DFT results

| crystal | space group | method | result | observed |
|---|---|---|---|---|
| Li₂In₂GeSe₆ | Cc | r2SCAN+rVV10 | density ρ 4.63 g/cm3; energy above the convex hull of competing phases 6 meV/atom; cohesive energy (E_coh) 3.44 eV/atom | density 4.642 g/cm³ (monoclinic, X-ray density) |
| K₃TeO₄F | P-43m | r2SCAN | calculated band gap E_g 3.70 eV | - |